First-principles data

magnesium tetraboride (Pnma, orthorhombic) by DFT-r2SCAN => 1D u_rms(Mg) at 298 K 0.094 angstrom, 1D u_rms(B) at 298 K 0.062 angstrom
famatinite-type Cu₃AsSe₄ by DFT-r2SCAN => 1D u_rms(Cu) at 298 K 0.128 angstrom, 1D u_rms(As) at 298 K 0.095 angstrom, 1D u_rms(Se) at 298 K 0.105 angstrom
BaPtSn₃ (I4mm, tetragonal) by DFT-r2SCAN => 1D u_rms(Ba) at 298 K 0.104 angstrom, 1D u_rms(Pt) at 298 K 0.090 angstrom, 1D u_rms(Sn) at 298 K 0.095 angstrom
Sr₃LaP₃ (P2₁3, cubic) by r2SCAN+rVV10 => 1D u_rms(Sr) at 298 K 0.098 angstrom, 1D u_rms(La) at 298 K 0.096 angstrom, 1D u_rms(P) at 298 K 0.099 angstrom
Mg₂Rh (I4/mmm, tetragonal) by DFT-r2SCAN => 1D u_rms(Mg) at 298 K 0.094 angstrom, 1D u_rms(Rh) at 298 K 0.089 angstrom
Ag₃F₄ (P6₃/m, hexagonal) by DFT-r2SCAN => 1D u_rms(Ag) at 298 K 0.165 angstrom, 1D u_rms(F) at 298 K 0.192 angstrom
SrAu₅ (P6/mmm, hexagonal) by DFT-r2SCAN => 1D u_rms(Sr) at 298 K 0.133 angstrom, 1D u_rms(Au) at 298 K 0.108 angstrom
BaAuSn₃ (I4mm, tetragonal) by DFT-r2SCAN => 1D u_rms(Ba) at 298 K 0.127 angstrom, 1D u_rms(Au) at 298 K 0.120 angstrom, 1D u_rms(Sn) at 298 K 0.111 angstrom
CaPtTeO6 (P312) by DFT-r2SCAN => 1D u_rms(Ca) at 298 K 0.080 angstrom, 1D u_rms(Pt) at 298 K 0.059 angstrom, 1D u_rms(Te) at 298 K 0.061 angstrom, 1D u_rms(O) at 298 K 0.082 angstrom
BaSrAs₂ (P6̄2m, hexagonal) by r2SCAN+rVV10 => 1D u_rms(Ba) at 298 K 0.103 angstrom, 1D u_rms(Sr) at 298 K 0.109 angstrom, 1D u_rms(As) at 298 K 0.110 angstrom
thiospinel CoRh2S4 (Fd-3m) by DFT-r2SCAN => 1D u_rms(Co) at 298 K 0.077 angstrom, 1D u_rms(Rh) at 298 K 0.063 angstrom, 1D u_rms(S) at 298 K 0.072 angstrom
CaCo₂Ga₃ (Cmcm, orthorhombic) by DFT-r2SCAN => 1D u_rms(Ca) at 298 K 0.110 angstrom, 1D u_rms(Co) at 298 K 0.077 angstrom, 1D u_rms(Ga) at 298 K 0.087 angstrom